Ca3V17O20 (R-3m), (01-15) surface
functional: r2SCAN+U
remark: with the H2O split
E_ads(H2O) on a metal or metalloid ion: -0.96 eV
relative energy of adsorption ΔE_ad(CO) − ΔE_ad(H2O) at a surface metal or metalloid ion: -0.32 eV

Al8SnO14 (C2/m), (001) surface, on: cation
functional: DFT (r2SCAN)
remark: with the H2O split
E_ads(H2O) on a metal or metalloid ion: -2.51 eV

Zn2GeO4 (R-3), (11-20) surface, on: cation
functional: DFT (r2SCAN)
remark: with the H2O split
E_ads(H2O) on a metal or metalloid ion: -2.83 eV

columbite TiO2, (111) surface, on: cation
functional: DFT (r2SCAN)
remark: with the H2O split
E_ads(H2O) on a metal or metalloid ion: -1.47 eV
relative energy of adsorption ΔE_ad(H2O) − ΔE_ad(NH3) at a surface metal or metalloid ion: -0.08 eV

MnTi2O6 (Pbcn), (310) surface
functional: r2SCAN+U
E_ads(H2O) on a metal or metalloid ion: -1.59 eV
E_ads(NH3) on a metal or metalloid ion: -1.81 eV
relative energy of adsorption ΔE_ad(H2O) − ΔE_ad(NH3) at a surface metal or metalloid ion: 0.22 eV

WO3 (R3), (11-20) surface, on: cation
functional: r2SCAN+U
E_ads(H2O) on a metal or metalloid ion: -1.60 eV
E_ads(NH3) on a metal or metalloid ion: -2.09 eV
relative energy of adsorption ΔE_ad(H2O) − ΔE_ad(NH3) at a surface metal or metalloid ion: 0.48 eV

AlIrV2O8 (C2/m), (110) surface
functional: r2SCAN+U
E_ads(H2O) on a metal or metalloid ion: -1.39 eV
E_ads(NH3) on a metal or metalloid ion: -2.04 eV
relative energy of adsorption ΔE_ad(H2O) − ΔE_ad(NH3) at a surface metal or metalloid ion: 0.65 eV

Sr6LaCuNi4Te4O24 (P-1), (001) surface, on: cation
functional: r2SCAN+U
remark: with the H2O split
E_ads(H2O) on a metal or metalloid ion: -1.56 eV
relative energy of adsorption ΔE_ad(CO) − ΔE_ad(H2O) at a surface metal or metalloid ion: 0.07 eV

LiCu3Zr2O6 (C2/m), (100) surface, on: cation
functional: DFT (r2SCAN)
E_ads(H2O) on a metal or metalloid ion: -0.92 eV
E_ads(NH3) on a metal or metalloid ion: -1.09 eV
relative energy of adsorption ΔE_ad(H2O) − ΔE_ad(NH3) at a surface metal or metalloid ion: 0.16 eV

InCrTeO6 (P-31c), (0001) surface
functional: r2SCAN+U
remark: with the H2O split
E_ads(H2O) on a metal or metalloid ion: -1.93 eV
relative energy of adsorption ΔE_ad(H2O) − ΔE_ad(NH3) at a surface metal or metalloid ion: -0.21 eV

KLi8CuCo5Si5O20 (Cc), (010) surface
functional: r2SCAN+U
remark: with the H2O split
E_ads(H2O) on a metal or metalloid ion: -1.93 eV
relative energy of adsorption ΔE_ad(CO) − ΔE_ad(H2O) at a surface metal or metalloid ion: -0.37 eV

cubic HfV2O7 (Pa-3), (100) surface, on: cation
functional: DFT (r2SCAN)
E_ads(H2O) on a metal or metalloid ion: -1.08 eV
E_ads(NH3) on a metal or metalloid ion: -1.42 eV
relative energy of adsorption ΔE_ad(H2O) − ΔE_ad(NH3) at a surface metal or metalloid ion: 0.34 eV

Ti2O3 (Immm), (130) surface, on: cation
functional: r2SCAN+U
remark: with the H2O split
E_ads(H2O) on a metal or metalloid ion: -0.95 eV
relative energy of adsorption ΔE_ad(H2O) − ΔE_ad(NH3) at a surface metal or metalloid ion: 0.09 eV

perovskite YTiO3 (Pnma), (100) surface
functional: r2SCAN+U
remark: with the H2O split
E_ads(H2O) on a metal or metalloid ion: -2.09 eV
relative energy of adsorption ΔE_ad(CO) − ΔE_ad(H2O) at a surface metal or metalloid ion: 1.02 eV

V2O3 (C2/c), (11-1) surface
functional: r2SCAN+U
E_ads(H2O) on a metal or metalloid ion: -1.20 eV
E_ads(NH3) on a metal or metalloid ion: -1.32 eV
relative energy of adsorption ΔE_ad(H2O) − ΔE_ad(NH3) at a surface metal or metalloid ion: 0.12 eV

TiWO5 (Pnma), (100) surface, on: cation
functional: r2SCAN+U
E_ads(H2O) on a metal or metalloid ion: -0.95 eV
E_ads(NH3) on a metal or metalloid ion: -1.32 eV
relative energy of adsorption ΔE_ad(H2O) − ΔE_ad(NH3) at a surface metal or metalloid ion: 0.38 eV

Ni17Rh2O20 (P-1), (11-6) surface, on: cation
functional: r2SCAN+U
E_ads(H2O) on a metal or metalloid ion: -1.17 eV
E_ads(NH3) on a metal or metalloid ion: -1.67 eV
relative energy of adsorption ΔE_ad(H2O) − ΔE_ad(NH3) at a surface metal or metalloid ion: 0.50 eV

AgSbTeO6 (P312), (0001) surface, on: cation
functional: DFT (r2SCAN)
E_ads(H2O) on a metal or metalloid ion: -0.77 eV
E_ads(NH3) on a metal or metalloid ion: -1.08 eV
relative energy of adsorption ΔE_ad(H2O) − ΔE_ad(NH3) at a surface metal or metalloid ion: 0.30 eV

PtTi15O32 (I-4m2), (101) surface, on: cation
functional: r2SCAN+U
E_ads(H2O) on a metal or metalloid ion: -1.03 eV
E_ads(NH3) on a metal or metalloid ion: -1.24 eV
relative energy of adsorption ΔE_ad(H2O) − ΔE_ad(NH3) at a surface metal or metalloid ion: 0.21 eV

In2VO5 (Pna21), (110) surface
functional: r2SCAN+U
E_ads(H2O) on a metal or metalloid ion: -1.24 eV
E_ads(NH3) on a metal or metalloid ion: -1.15 eV
relative energy of adsorption ΔE_ad(H2O) − ΔE_ad(NH3) at a surface metal or metalloid ion: -0.09 eV

γ′-V2O5, (100) surface, on: cation
functional: r2SCAN+U
E_ads(H2O) on a metal or metalloid ion: -0.81 eV
E_ads(NH3) on a metal or metalloid ion: -1.09 eV
relative energy of adsorption ΔE_ad(H2O) − ΔE_ad(NH3) at a surface metal or metalloid ion: 0.27 eV

GaVO4 (P3121), (01-12) surface, on: cation
functional: DFT (r2SCAN)
E_ads(H2O) on a metal or metalloid ion: -1.01 eV
E_ads(NH3) on a metal or metalloid ion: -1.67 eV
relative energy of adsorption ΔE_ad(H2O) − ΔE_ad(NH3) at a surface metal or metalloid ion: 0.66 eV

Ga2SiO5 (Pnnm), (110) surface, on: cation
functional: DFT (r2SCAN)
remark: with the H2O split
E_ads(H2O) on a metal or metalloid ion: -1.30 eV
relative energy of adsorption ΔE_ad(H2O) − ΔE_ad(NH3) at a surface metal or metalloid ion: 0.26 eV

AgS2O7 (C2/c), (110) surface, on: cation
functional: DFT (r2SCAN)
E_ads(H2O) on a metal or metalloid ion: -0.60 eV
E_ads(NH3) on a metal or metalloid ion: -1.18 eV
relative energy of adsorption ΔE_ad(H2O) − ΔE_ad(NH3) at a surface metal or metalloid ion: 0.58 eV